Simulation summary

We ran DFT-HSE06 on Mg incorporated on the B sublattice adjacent to N on the B site in hexagonal BN (at the measured lattice, charge +2, spin 1/2, about C1 symmetry, nucleus: B with 3 N at 1.43 to 1.46 Å, 1.43 Å from the atom with the most spin) (remark: in a test radical the isotropic part was over 25% off the all-electron value) and found that its isotropic ¹¹B hyperfine coupling a is -15.0 MHz and its axial ¹¹B hyperfine coupling b (A∥ = a + 2b) is 5.34 MHz.

We ran PBEsol on HSE06 geometries on B incorporated on the Si sublattice adjacent to Y incorporated on the Hf sublattice in zircon-type HfSiO4 (charge -1, spin 1/2, about Cs symmetry, nucleus: B with 4 O at 1.46 to 1.49 Å, part of the defect, 1.48 Å from the atom with the most spin) and found that its isotropic ¹¹B hyperfine coupling a is -15.3 MHz, its axial ¹¹B hyperfine coupling b (A∥ = a + 2b) is -2.77 MHz, its quadrupole coupling eQVzz/h of ¹¹B is 0.65 MHz and its net spin on the atom (in its Voronoi cell) is -0.009 electrons.

When B incorporated on the C sublattice adjacent to B incorporated on the Si sublattice in beta-SiC (3C polytype, charge +1, spin 1/2, about Cs symmetry, nucleus: B with 3 C at 1.64 Å, part of the defect, 2.51 Å from the atom with the most spin) is calculated with DFT-HSE06 (remark: probably depends on the cell's size; in a test radical the isotropic part was over 25% off the all-electron value), the isotropic ¹¹B hyperfine coupling a is -2.12 MHz and the axial ¹¹B hyperfine coupling b (A∥ = a + 2b) is -0.50 MHz.

We ran DD-PBE0 on HSE06 geometries on B on C's site next to Si on C's site in C (Fd-3m) (charge 0, spin 1/2, about C3v symmetry, nucleus: B with 3 C at 1.54 Å and 1 Si at 1.83 Å, part of the defect and with the most spin) and found that its isotropic ¹¹B hyperfine coupling a is 22.3 MHz, its axial ¹¹B hyperfine coupling b (A∥ = a + 2b) is 27.7 MHz, its quadrupole coupling eQVzz/h of ¹¹B is 1.68 MHz and its net spin on the atom (in its Voronoi cell) is 0.301 electrons.